Computed values

An O atom (of a hydroxyl; neighbours Ga at 1.88 Å (which has 5 O), Ga at 1.88 Å (5 O); H at 0.977 Å; 0.98 Å from the defect) at interstitial H (charge -1; as a hydroxyl; nearest metals Ga at 2.4 Å, Ga at 2.4 Å, Ga at 2.5 Å, In at 2.6 Å and Ga at 3.1 Å) in amorphous oxide of In and Ga in the atomic ratio 1:2 was studied in LAK ΔSCF on r²SCAN geometries (remark: a learned potential made the glass; metals trap two of the electrons, and in HSE06 such forms are almost never as stable as charge +1; includes a lasting rearrangement of the glass; without the cell's charged background, about 0.2 eV higher per unit of positive charge), where its O 1s XPS binding energy shift vs. the mean over O atoms in the defect-free film equals 0.89 eV. Within r²SCAN ΔSCF, an O atom (of a hydroxyl; neighbours In at 2.16 Å (which has 5 O), In at 2.24 Å (5 O), In at 2.65 Å (5 O); H at 0.974 Å; 0.97 Å from the defect) at an O vacancy holding two H (charge +2; as one H on metal and a hydroxyl; the missing O was bonded to 2 In, 1 Ga and 1 Zn; nearest metals Zn at 2.0 Å, In at 2.2 Å, In at 2.3 Å, Ga at 2.5 Å and In at 3.4 Å) in a-In–Ga–Zn–O with cation ratio In:Ga:Zn = 1:2:1 (remark: a learned potential made the glass; without the cell's charged background, about 0.2 eV higher per unit of positive charge) is found to have an O 1s XPS binding energy shift vs. the mean over O atoms in the defect-free film of 1.87 eV. An O atom (bonded to 3 Al at 1.81 to 1.92 Å; 2.6 Å from the defect's centre; 3.2 Å into the amorphous Al2O3 from the interface) at an O dangling bond (backed by two Al) with F in place of the O (charge 0; 2.0 Å into the amorphous Al2O3 from the interface) in a stack of monolayer MoS2 capped with amorphous Al2O3 was studied in HSE06 ΔSCF on HSE06+D3(BJ) geometries (remark: atoms' shifts narrowly missed their lab check; one small model of the interface), where its O 1s core-level shift (CLS) referenced to the same atom in the defect-free cell equals 0.15 eV. Within PBEsol ΔSCF on HSE06 geometries, an O atom (bonded to 2 Si at 1.64 to 1.68 Å with an angle of 140°; 5.8 Å from the defect's centre; 0.1 Å into the Si from the Si/SiO2 interface at the channel's upper face) at interstitial H (charge -1; 1.4 Å into the amorphous SiO2 from the Si/SiO2 interface at the channel's upper face) in a stack of HfO2/SiO2 on Si(001) (remark: atoms' shifts narrowly missed their lab check; one small model of the interface) is found to have an O 1s core-level shift (CLS) referenced to the same atom in the defect-free cell of -0.30 eV, an O 1s initial-state shift referenced to the same atom without the defect of -0.28 eV and a final-state contribution to the O 1s core-level shift relative to the same atom without the defect of -0.02 eV.